Calculated properties

Calculations on electrons in Sn4GeSe5 (space group I4) with r²SCAN with spin–orbit coupling (remark: The undoped crystal's own electrons and holes change the coefficient by 10 μV/K or more up to 10¹⁹ per cm³ at 600 K and up to 10²⁰ at 900 K, and the second set's often at heavier doping and lower temperature too. Those values hang on the gap, and on giving electrons and holes the same relaxation time. r2SCAN usually makes a gap too narrow. HSE06 gives these bands a gap of 0.34 eV) yield a thermopower at 600 K for a doping level of 1e+18 cm⁻³ of -78 uV/K, a thermopower at 600 K for a doping level of 1e+19 cm⁻³ of -262 uV/K, a thermopower at 600 K for a doping level of 1e+20 cm⁻³ of -152 uV/K and a thermopower at 600 K for a doping level of 1e+21 cm⁻³ of -58 uV/K.
Calculations on electrons in KTbGeS4 (space group P21) with r²SCAN with spin–orbit coupling yield a thermopower at 600 K for a doping level of 1e+18 cm⁻³ of -682 uV/K, a thermopower at 600 K for a doping level of 1e+19 cm⁻³ of -484 uV/K, a thermopower at 600 K for a doping level of 1e+20 cm⁻³ of -288 uV/K and a thermopower at 600 K for a doping level of 1e+21 cm⁻³ of -98 uV/K.
With r²SCAN with spin–orbit coupling, we obtain for conduction electrons in BaCO₃ (space group R3m, rhombohedral) a thermopower at 600 K for a doping level of 1e+18 cm⁻³ of -645 uV/K, a thermopower at 600 K for a doping level of 1e+19 cm⁻³ of -447 uV/K, a thermopower at 600 K for a doping level of 1e+20 cm⁻³ of -254 uV/K and a thermopower at 600 K for a doping level of 1e+21 cm⁻³ of -98 uV/K.
With r²SCAN with spin–orbit coupling, we obtain for conduction electrons in Ba₃Si₄ (space group P4₂/mnm, tetragonal) (remark: The undoped crystal's own electrons and holes change the coefficient by 10 μV/K or more up to 10¹⁹ per cm³ at 300 K, up to 10²⁰ at 600 K and up to 10²⁰ at 900 K, and the second set's often at heavier doping and lower temperature too. Those values hang on the gap, and on giving electrons and holes the same relaxation time. r2SCAN usually makes a gap too narrow. HSE06 gives these bands a gap of 0.33 eV) a thermopower at 600 K for a doping level of 1e+18 cm⁻³ of -96 uV/K, a thermopower at 600 K for a doping level of 1e+19 cm⁻³ of -109 uV/K, a thermopower at 600 K for a doping level of 1e+20 cm⁻³ of -153 uV/K and a thermopower at 600 K for a doping level of 1e+21 cm⁻³ of -83 uV/K.
With HSE06 with spin–orbit coupling, we obtain for conduction electrons in BaLaCuSeS₂ (space group Cmcm, orthorhombic) a thermopower at 600 K for a doping level of 1e+18 cm⁻³ of -526 uV/K, a thermopower at 600 K for a doping level of 1e+19 cm⁻³ of -329 uV/K and a thermopower at 600 K for a doping level of 1e+20 cm⁻³ of -148 uV/K.
With r²SCAN with spin–orbit coupling, we obtain for p-type conduction in Cd₄TeSeS₂ (space group I4̄2m, tetragonal) (remark: The undoped crystal's own electrons and holes change the coefficient by 10 μV/K or more up to 10¹⁸ per cm³ at 900 K, and the second set's often at heavier doping and lower temperature too. Those values hang on the gap, and on giving electrons and holes the same relaxation time. r2SCAN usually makes a gap too narrow. HSE06 gives these bands a gap of 1.44 eV) a thermopower at 600 K for a doping level of 1e+18 cm⁻³ of 609 uV/K, a thermopower at 600 K for a doping level of 1e+19 cm⁻³ of 413 uV/K, a thermopower at 600 K for a doping level of 1e+20 cm⁻³ of 235 uV/K and a thermopower at 600 K for a doping level of 1e+21 cm⁻³ of 105 uV/K.
With HSE06 with spin–orbit coupling, we obtain for conduction electrons in RbGeCl₃ (space group P2₁/m, monoclinic) a thermopower at 600 K for a doping level of 1e+18 cm⁻³ of -732 uV/K, a thermopower at 600 K for a doping level of 1e+19 cm⁻³ of -534 uV/K, a thermopower at 600 K for a doping level of 1e+20 cm⁻³ of -341 uV/K and a thermopower at 600 K for a doping level of 1e+21 cm⁻³ of -175 uV/K.
Calculations on conduction electrons in 2H-SiC (space group P6₃mc, hexagonal) with HSE06 with spin–orbit coupling yield a thermopower at 600 K for a doping level of 1e+18 cm⁻³ of -508 uV/K, a thermopower at 600 K for a doping level of 1e+19 cm⁻³ of -312 uV/K and a thermopower at 600 K for a doping level of 1e+20 cm⁻³ of -134 uV/K.
Calculations on conduction electrons in SrGaAs (space group Pnma, orthorhombic) with r²SCAN with spin–orbit coupling (remark: The undoped crystal's own electrons and holes change the coefficient by 10 μV/K or more up to 10²⁰ per cm³ at 300 K, up to 10²⁰ at 600 K and up to 10²⁰ at 900 K, and the second set's often at heavier doping and lower temperature too. Those values, of which some even have their sign reversed, hang on the overlap, and on giving electrons and holes the same relaxation time. r2SCAN can close a real gap. HSE06 gives these bands no gap) yield a thermopower at 600 K for a doping level of 1e+18 cm⁻³ of 21 uV/K, a thermopower at 600 K for a doping level of 1e+19 cm⁻³ of 16 uV/K, a thermopower at 600 K for a doping level of 1e+20 cm⁻³ of -35 uV/K and a thermopower at 600 K for a doping level of 1e+21 cm⁻³ of -66 uV/K.
Calculations on holes in SrGa2B2O7 (space group Cmcm) with r²SCAN with spin–orbit coupling (remark: The holes are so heavy that they may hop rather than move in bands, which the calculation assumes) yield a thermopower at 600 K for a doping level of 1e+18 cm⁻³ of 826 uV/K, a thermopower at 600 K for a doping level of 1e+19 cm⁻³ of 628 uV/K, a thermopower at 600 K for a doping level of 1e+20 cm⁻³ of 429 uV/K and a thermopower at 600 K for a doping level of 1e+21 cm⁻³ of 232 uV/K.
Calculations on p-type conduction in ThNI (space group P4/nmm, tetragonal) with r²SCAN with spin–orbit coupling yield a thermopower at 600 K for a doping level of 1e+18 cm⁻³ of 596 uV/K, a thermopower at 600 K for a doping level of 1e+19 cm⁻³ of 401 uV/K, a thermopower at 600 K for a doping level of 1e+20 cm⁻³ of 237 uV/K and a thermopower at 600 K for a doping level of 1e+21 cm⁻³ of 157 uV/K.
Calculations on p-type conduction in Sr₃CaSe₄ (space group Cmmm, orthorhombic) with r²SCAN with spin–orbit coupling yield a thermopower at 600 K for a doping level of 1e+18 cm⁻³ of 595 uV/K, a thermopower at 600 K for a doping level of 1e+19 cm⁻³ of 398 uV/K, a thermopower at 600 K for a doping level of 1e+20 cm⁻³ of 210 uV/K and a thermopower at 600 K for a doping level of 1e+21 cm⁻³ of 79 uV/K.
With HSE06 with spin–orbit coupling, we obtain for p-type conduction in AgTiF₅ (space group Immm, orthorhombic) a thermopower at 600 K for a doping level of 1e+18 cm⁻³ of 821 uV/K, a thermopower at 600 K for a doping level of 1e+19 cm⁻³ of 623 uV/K, a thermopower at 600 K for a doping level of 1e+20 cm⁻³ of 424 uV/K and a thermopower at 600 K for a doping level of 1e+21 cm⁻³ of 226 uV/K.
Calculations on p-type conduction in CaGe(PO₄)₂ (space group C2/c, monoclinic) with HSE06 with spin–orbit coupling yield a thermopower at 600 K for a doping level of 1e+18 cm⁻³ of 711 uV/K, a thermopower at 600 K for a doping level of 1e+19 cm⁻³ of 512 uV/K, a thermopower at 600 K for a doping level of 1e+20 cm⁻³ of 318 uV/K and a thermopower at 600 K for a doping level of 1e+21 cm⁻³ of 145 uV/K.
Calculations on conduction electrons in post-perovskite NaMgF₃ with r²SCAN with spin–orbit coupling yield a thermopower at 600 K for a doping level of 1e+18 cm⁻³ of -505 uV/K, a thermopower at 600 K for a doping level of 1e+19 cm⁻³ of -309 uV/K and a thermopower at 600 K for a doping level of 1e+20 cm⁻³ of -132 uV/K.
With r²SCAN with spin–orbit coupling, we obtain for electrons in CaBiGaB2O7 (space group Cmm2) a thermopower at 600 K for a doping level of 1e+18 cm⁻³ of -695 uV/K, a thermopower at 600 K for a doping level of 1e+19 cm⁻³ of -497 uV/K, a thermopower at 600 K for a doping level of 1e+20 cm⁻³ of -302 uV/K and a thermopower at 600 K for a doping level of 1e+21 cm⁻³ of -124 uV/K.